Computed values

rVV10+SOC predicts that HoSI (Pmmn) has a maximum atom-resolved spin moment of 3.619 Bohr magnetons and a maximum magnitude of the site-projected orbital moment of 1.723 Bohr magnetons.

r2SCAN gives the point defect Ru_Ta in CuTa4Te4Se4 (#119) (sublattice concentration 1/8) a substitution energy of 0.5 eV.

HSE06 gives Re substituting for Cd in wurtzite CdS (P63mc) (1 in 18) (remark: doubtful: it includes the strain energy of another functional's geometry) a substitution energy of 4.6 eV.

HSEsol gives the (11-20) surface of KCrS2 (P-3m1) (5.4 Å film) an E_vac − E_CBM of 2.9 eV.

r2SCAN gives the point defect Ag_Sn in a sheet of SnAt2 (sublattice concentration 1/12) a lattice parameter a of 4.541 Å, a thickness between the outermost atoms of 3.917 Å, an average bond length at the dopant site (6 nearest neighbors) of 3.165 Å and a relative change in area per atom of -2.445 %.

r²SCAN+SOC gives the (110) surface plane of Al5CuRu4 (#83) (9.3 Å thick) a density of states within about 0.2 eV of the Fermi energy of 0.588 states/eV per atom.

r2SCAN predicts that the neutral point defect Li_i in sodium trithiocarbonate (#15) (simulation box of 36 atoms) has a maximum host-atom displacement Δr_max of 0.598 Å.

r2SCAN predicts that CaSrBa4O6 (#12) has a Voigt–Reuss–Hill shear modulus of 42.76 GPa, a Hill Young's modulus EH of 109.0 GPa, a ν (Hill average) of 0.275, a longitudinal acoustic velocity (polycrystalline average) of 4.984 km s⁻¹, an aggregate shear-wave velocity VS of 2.778 km s⁻¹ and a θD^el of 343.3 K.

rVV10 predicts that Sn substituting for Co in CoCl3 (C2/m) (1 in 8) (remark: doubtful) has a substitution energy of -0.6 eV.

r²SCAN+rVV10 predicts that the (110) surface plane of Fe3Ta2La (#123) (6.4 Å thick) has a net magnetization of 0.7 μB per atom.

WC predicts that the (110) surface plane of ordered W0.625Mo0.375 (#123) (11.1 Å thick) (remark: doubtful) has a density of states within about 0.2 eV of the Fermi energy of 0.774 states/eV per atom.

LDA predicts that the neutral point defect Sn_In in SnIn2Br2I2 (#2) (simulation box of 35 atoms) (remark: doubtful) has a total spin moment per cell of 0.000 Bohr magnetons and a maximum atom-resolved spin moment of 0.000 Bohr magnetons.

r²SCAN+rVV10 gives the neutral point defect Va_Pd in Pd2MnO6 (#162) (simulation box of 27 atoms) a calculated widest gap in the density of states around EF of 0.328 eV and a calculated HOMO-LUMO gap of 0.000 eV.

r2SCAN gives Zn3MgHg2Be6Te12 (#8) a ΔHf of -0.4 eV/atom.

PBEsol gives Zr2HfN (#166) a density of states within about 0.2 eV of the Fermi energy of 1.046 states/eV per atom, an average Fermi velocity of 2.874 10⁵ m/s, a Voigt–Reuss–Hill shear modulus of 60.67 GPa, a Hill Young's modulus EH of 159.1 GPa, an elastic tensor component C11 of 284.8 GPa and an elastic tensor component C12 of 78.16 GPa.

PBEsol predicts that IrTi2Ge2 (#128) has a density of states within about 0.4 eV of the Fermi energy of 0.651 states/eV per atom, a Voigt–Reuss–Hill shear modulus of 93.13 GPa, a Hill Young's modulus EH of 237.4 GPa, an elastic tensor component C11 of 311.9 GPa, an elastic tensor component C12 of 126.5 GPa and an elastic tensor component C13 of 126.5 GPa.

HSE06 predicts that Sb substituting for Si (site 1 of 4) in Sn4Si4C3Ge5 (P1) (1 in 8) has a substitution energy of 0.3 eV.

r2SCAN gives Ir4As4TeSe3 (#146) a volume per atom of 18 A^3/atom.

HSE06 gives Zn2ZrTi2SnO10 (Cm) an average distance d_avg from Ti to the 6 nearest atoms of 1.987 Å and an average distance d_avg from Sn to the 6 nearest atoms of 2.052 Å.

LDA predicts that a two-dimensional structure of LaFI2 has a valence band maximum below the vacuum level of 6.7 eV.

r2SCAN gives SnNiCuAg (#11) a lattice parameter a of 5.346 Å, a lattice constant b of 4.345 Å, a unit-cell parameter c of 5.530 Å, a D_calc of 9.620 g/cm³, a mean nearest-neighbor separation of 2.585 Å and a conventional unit-cell parameter β of 110.4 deg.

vdW-DF3-opt1 predicts that the (101) surface plane of GaCoZr4 (#124) (8.3 Å thick) (remark: doubtful: it includes the strain energy of another functional's geometry) has a surface energy per unit area of 1.9 J m⁻².

HSE06 gives the neutral point defect Cu_i in CuCa2N2 (#139) (simulation box of 25 atoms) a density of states within about 0.4 eV of the Fermi energy of 0.384 states/eV per atom.

HSE06 gives a (11-20) film of Li2TlAsI6 (about 11 Å thick (on the ordered crystal's own axes)) a calculated energy band gap of 2.3 eV.

SCAN+rVV10 predicts that the (100) surface plane of BaSiTe3 (#2) (16.9 Å thick) has an E_vac − E_CBM of 3.4 eV.

PBEsol gives Sc2VAsO8 (I-4m2) a volume per atom of 12 A^3/atom.

PBEsol predicts that Ga substituting for Zn in Ag2ZnI4 (Pmn21) (1 in 4) has a total spin moment per cell of 1 Bohr magnetons and a maximum atom-resolved spin moment of 0.258 Bohr magnetons.

r²SCAN+rVV10 gives the neutral point defect Va_Na (site 2 of 2) in MnPbNa2Br6 (#146) (simulation box of 30 atoms) a total spin moment per cell of 14 Bohr magnetons and a maximum atom-resolved spin moment of 4.593 Bohr magnetons.

HSE06 gives La10N2O4Se7S (#8) a calculated energy band gap of 2.3 eV.

r2SCAN gives the (110) surface plane of Al2AgMn (#123) (3.9 Å thick) a net magnetization of 0.9 μB per atom.

HSE06 gives P substituting for Bi in Bi2Se3O10 (C2/c) (1 in 4) (remark: doubtful: the result may have an error that comes from the set-up or the analysis) an average bond length at the dopant site (7 nearest neighbors) of 2.464 Å.

HSEsol gives the (110) surface plane of InZn2Hf3 (#123) (8.5 Å thick) (remark: doubtful: it includes the strain energy of another functional's geometry) a surface energy per unit area of 1.8 J m⁻².